DFT results

Formula, Symmetry, System, Theory, Remark, Result
RuCoCuAl (110) surface, "F-43m, #216", thickness t = 8.2 Å, r2SCAN, -, density of states within about 0.2 eV of the Fermi level 0.623 states/eV per atom; spin polarisation near the Fermi level -35.39 %; largest spin moment on one atom 1.935 μB
ZrMo2ReS8, "Pmm2, #25", "In_{Mo} (site 2 of 2), 1 out of 4", r²SCAN+D3(BJ), -, substitution energy 3.02 eV
TlHBr2, -, "(100) film, about 7 Å thick (on the ordered crystal's own axes)", HSE06, -, electron affinity 2.97 eV
Nb2Mo3Se10, "Cm, #8", "2D sheet, 1L", r²SCAN+D3(BJ), -, ionization potential 5.66 eV
Cr3As, "Pm-3n, #223", "V_{As}^{0}, 32-site supercell", PBEsol, -, density of states within about 0.4 eV of the Fermi level 0.849 states/eV per atom
InGa6As7, "R3m, #160", "V_{Ga}^{0} (site 1 of 6), 42-site supercell", CAM-B3LYP, -, calculated gap between filled and empty levels 0.000 eV; net spin moment of the cell 1 μB; largest spin moment on one atom 0.295 μB
Ca2MgNi2, C2/m, -, HSEsol, -, density of states within about 0.4 eV of the Fermi level 0.341 states/eV per atom
GdSeO3Cl, "Pnma, #62", "N_{O} (2-fold site), 1 out of 12", r2SCAN, -, net spin moment of the cell 29 μB; largest spin moment on one atom 6.932 μB
Li2CuAgO4, "Pmm2, #25", -, optB88-vdW+U, doubtful: it includes the strain energy of another functional's geometry, energy of mixing from Cu3AgO4 and Li3AgO4 in the Pmmm structure -39.79 meV/atom
BaSbSe2F, "P21/c, #14", "2D sheet, 1L", rVV10, -, cleavage energy 0.44 J/m2
B1 NbC, -, "W_{Nb}, 1 out of 16", r2SCAN, -, density of states within about 0.4 eV of the Fermi level 0.356 states/eV per atom
Sc6Sn2O, -, "(0001)-oriented slab, about 10 Å thick, orientation given in the ordered crystal's axes, with yttrium in place of the outermost scandium", r2SCAN, -, density of states within about 0.2 eV of the Fermi level 1.129 states/eV per atom
YCoAl2 (001) surface, "Cmcm, #63", thickness t = 14.0 Å, r2SCAN, -, mean distance to the nearest neighbour 2.492 Å; distance between the film's outermost nuclei 12.89 Å; shortest distance between two atoms 2.357 Å
YTl2BiS4, P2/m, "Sn substituting for Bi, 1 in 4", PET-OMAD-S (machine-learned potential), -, substitution energy 0.18 eV
Sc3RhNi2 (110) surface, "P4/mmm, #123", thickness t = 4.4 Å, r2SCAN, -, work function 3.39 eV
Nb7C3N4, "P-6m2, #187", "P_{N} (site 2 of 2), with 8.33% phosphorus", r²SCAN-L, -, density of states within about 0.4 eV of the Fermi level 0.494 states/eV per atom